First-principles data

Fe4Pt5Ni (space group P4/mmm) was studied in DFT-PBEsol, where its a-axis lattice constant equals 2.685 Å and its c-axis lattice parameter equals 18.45 Å. HfSnS4 (space group P21/m) was studied in rev-vdW-DF2, where its hole effective mass mh* harmonically averaged over directions equals 0.611 mₑ. Within DFT-PBEsol, neutral Pd_i in Pd13Tl9 (space group P-3m1) (calculated in a cell of 44 atoms) is found to have a density of electronic states g(E) within roughly 0.4 eV on either side of the Fermi level of 0.369 states/eV per atom. Zn_Al (site 2 of 7) in ordered In0.125Al0.875As (space group R3m) (substituted fraction x = 1/21) was studied in DFT-r2SCAN, where its calculated largest energy gap near the Fermi level equals 1.296 eV and its calculated highest occupied to lowest unoccupied eigenvalue gap equals 0.000 eV. NbMo3S3Se5 (space group Cm) was studied in DFT (LDA), where its density of electronic states g(E) within roughly 0.4 eV on either side of the Fermi level equals 0.339 states/eV per atom. ZnCd5S5Se (space group P2) was studied in r2SCAN+D3(BJ)-ATM, where its E_f equals -0.9 eV atom⁻¹. Within DFT-HSE06, MgZnGa4O8 (space group C2/m) is found to have a calculated largest energy gap near the Fermi level of 3.664 eV and a calculated highest occupied to lowest unoccupied eigenvalue gap of 3.664 eV. In the lab, Zn0.5Mg0.5Ga2O4 (alloy, spinel, Fd-3m) shows an optical gap of 4.75 eV (single crystal, optical absorption). Within DFT (LDA), Pb2CdSSe2 (space group C2) is found to have a calculated E_gap of 0.2 eV. Within DFT-r2SCAN, Sc_Nb (site 4 of 5) in TaNbC (space group P3m1) (6.67% Sc-doped) is found to have an a-axis lattice constant of 3.125 Å, a c-axis lattice parameter of 24.87 Å, an average nearest-neighbor distance at the 3-coordinate dopant site of 2.276 Å and a change in average atomic volume of 0.410 %. Mg7CdGe4O16 (space group P2/m) (two solute atoms far from each other) was studied in DFT-PBEsol, where its calculated largest energy gap near the Fermi level equals 2.144 eV and its calculated highest occupied to lowest unoccupied eigenvalue gap equals 2.144 eV. A neutral Co interstitial in Cs2CoS2F (space group P-3m1) (24-atom cell, from the pure elements) was studied in r2SCAN+rVV10 (remark: doubtful: it includes the strain energy of another functional's geometry), where its formation energy E_f equals 1.6 eV. Within r2SCAN+rVV10, Ge_Al in NbCo3Al2 (space group P4/mmm) (substituted fraction x = 1/8) is found to have a density of electronic states g(E) within roughly 0.4 eV on either side of the Fermi level of 0.469 states/eV per atom.